Calculated properties

| compound | space group | case | method | result |
|---|---|---|---|---|
| NbW | Pm-3m | - | DFT-PBEsol | density of electronic states g(E) within roughly 0.4 eV on either side of the Fermi level 0.682 states/eV per atom |
| ordered Ge1.5Si1.5N4 | #146 | +1.5% uniaxial strain along [0001] | HSE06@PBE | calculated minimum direct band gap 4.573 eV |
| IrCo12Ga2Sn | P4/mmm | - | DFT-PBE | maximum atom-resolved spin moment 1.500 μ_B |
| Bi2Sb4Se2Te7 | Cm | +3% biaxial strain in the (100) plane | PBE+D3(BJ) | unit-cell edge length a 21.74 Å; lattice parameter b 4.383 Å; unit-cell edge length c 10.50 Å; volumetric mass density 6.659 g/cm^3; average nearest-neighbor distance ⟨d_NN⟩ 2.974 Å; minimum first-shell distance around Sb 2.775 Å |
| ordered Hf0.25Ti0.75O2 | #21 | +2.25% uniaxial strain along [100] | GFN1-xTB (tight binding) | elastic strain energy 2.690 meV/atom; longitudinal stress in uniaxial tension (+) or compression (−) 3.582 GPa |
| VTaSi4 | #3 | +2% biaxial strain in the (001) plane | DFT (LDA) | V/N 14 Å^3/atom |
| Au4LaNaO8 | #82 | - | DFT-PBEsol | formation enthalpy -1.1 eV atom⁻¹ |
| ordered Hf0.5Ti0.5Si2 | #38 | +2% uniaxial strain along [100] | DFT-PBEsol | longest Hf–X distance (X = first-shell neighbor) 2.937 Å; strain averaged over the two transverse directions -0.563 % |